Calculations on the V(Se)× defect (site 1 of 3) in monoclinic Ge4Se3Te in Pm (32-atom supercell, elemental reference states) with GAM (remark: doubtful: it includes the strain energy of another functional's geometry) yield a defect formation energy of 1.4 eV. With r2SCAN meta-GGA, we obtain for the V(Sb)× defect in trigonal Ca2Au2AsSb in P3m1 (24-atom supercell, elemental reference states) (remark: doubtful) a defect formation energy of 1.2 eV. With HSE06 hybrid DFT, we obtain for the V(Te)× defect (next to 2 Cd and 2 Zn) in orthorhombic CdZn3STe3 in Pmm2 (32-atom supercell, elemental reference states) (remark: doubtful: it includes the strain energy of another functional's geometry) a defect formation energy of 2.1 eV. With SevenNet-0 (machine-learned potential), we obtain for the Se(S)× defect (site 2 of 2) in monoclinic Cd5S3Se2 in C2 (30-atom supercell, elemental reference states) a defect formation energy of 0.0 eV. Calculations on the In(P)× defect (next to 1 Ga and 3 In) in orthorhombic In7GaP4As4 in Pmm2 (32-atom supercell, elemental reference states) with HSE06 hybrid DFT (remark: doubtful: it includes the strain energy of another functional's geometry) yield a defect formation energy of 2.8 eV. Calculations on the V(Nb)× defect (next to 8 Mn) in orthorhombic Nb4Mn3Fe in Pmmm (32-atom supercell, elemental reference states) with MACE-MPA-0 (machine-learned potential) yield a defect formation energy of 3.1 eV. With DFT (PBEsol), we obtain for the V(Al)× defect (8-fold site) in tetragonal Rh3CoAl4 in P4/mmm (32-atom supercell, elemental reference states) a defect formation energy of 2.8 eV. Calculations on the Sb(i)× defect in tetragonal Ga2Al3Sb5 in I-4m2 (30-atom supercell, elemental reference states) with HSE06 hybrid DFT (remark: doubtful: it includes the strain energy of another functional's geometry) yield a defect formation energy of 3.8 eV. With r2SCAN meta-GGA, we obtain for the O(i)× defect in orthorhombic CrMn2C in Cmcm (24-atom supercell, elemental reference states) a defect formation energy of -0.1 eV. With BEEF-vdW, we obtain for the V(Sb)× defect in tetragonal Ba2AgSbO6 in I4/m (50-atom supercell, elemental reference states) (remark: doubtful: it includes the strain energy of another functional's geometry) a defect formation energy of 9.3 eV. With PET-MAD-S 1.6 (machine-learned potential), we obtain for the V(Cu)× defect (3-fold site) in trigonal YScCu in P31m (27-atom supercell, elemental reference states) a defect formation energy of 1.0 eV. Calculations on the Sr(Ca)× defect (site 2 of 3) in monoclinic SrCa5Ag6 in P2/m (24-atom supercell, elemental reference states) with BLYP (remark: doubtful: it includes the strain energy of another functional's geometry) yield a defect formation energy of 0.2 eV. With r²SCAN+SOC, we obtain for the B(i)× defect in tetragonal Au5InGe in P4/mmm (28-atom supercell, elemental reference states) (remark: doubtful: it includes the strain energy of another functional's geometry) a defect formation energy of 1.4 eV. Calculations on the V(In)× defect (4-fold site) in trigonal In2CuAu3Sn3 in P3m1 (36-atom supercell, elemental reference states) with r²SCAN+SOC (remark: doubtful: it includes the strain energy of another functional's geometry) yield a defect formation energy of 0.8 eV. With r2SCAN meta-GGA, we obtain for a neutral As-on-In antisite (site 3 of 4) in In4AlP2As3 in Imm2 (30-atom cell, from the pure elements) a defect formation energy of 2.2 eV. With r2SCAN meta-GGA, we obtain for the V(P)× defect in rhombohedral gallium monophosphide (GaP) in R-3m (supercell size: 28 atoms, chemical potential limit: P-rich) a defect formation energy of 3.0 eV.